{"formula": "α-As2Se3", "case": "In_As, on the 4e site with 3 Se neighbours at a mean 2.42 Å", "xc": "DD-RSH-CAM", "remark": "a lower state may be missing; a charge may not be stable", "(0/-) acceptor level below the conduction band [eV]": 0.19}
{"formula": "V_O in a-In-Mg-O (In:Mg = 5:1)", "case": "mean over sites", "xc": "DD-PBE0", "remark": "a learned potential made the glass; not checked against measurements; leaves out sites that trap nothing, so probably too deep for the whole film; some of its traps are shallow in r2SCAN, and may ionise in a larger cell", "(2+/0) transition level below the conduction band [eV]": -0.27, "thermodynamic transition level ε(+2/0) measured downwards from the CBM, after any downhill hop in each charge state [eV]": -0.44, "+2/0 thermodynamic charge-state transition level below the conduction band minimum, one site for both charges [eV]": 0.01}
{"formula": "O_i defect in amorphous In-Ga-Zn oxide, cation ratio In:Ga:Zn = 4:2:3", "case": "at a site where it rests at charge 0 as a peroxide ion, with O bonded to Zn at 1.91 Å, In at 2.18 Å, and O bonded to In at 2.22 Å, In at 2.28 Å, In at 2.31 Å", "xc": "HISS", "remark": "a learned potential made the glass; not checked against measurements, and a related check on crystals missed; a single hole may be bound too weakly; one site in one model; a lower form of another sort isn't counted", "(0/-) acceptor level below the conduction band [eV]": 1.14, "(-/2-) double acceptor level below the conduction band [eV]": 1.89, "acceptor ionization energy (0/-) [eV]": 1.91, "(-/2-) double acceptor level above the valence band [eV]": 1.15}
{"formula": "V_O in a-In-Zn-O (In:Zn = 2:1)", "case": "mean over sites", "xc": "HSE06 (relaxed in HSE06)", "remark": "a learned potential made the glass; not checked against measurements; the RPA puts such levels lower in energy; some of its traps are shallow in r2SCAN, and may ionise in a larger cell; leaves out sites that trap nothing; at some sites another trap is over 1 eV lower", "thermodynamic transition level ε(+2/0) measured downwards from the CBM, after any downhill hop in each charge state [eV]": -0.66}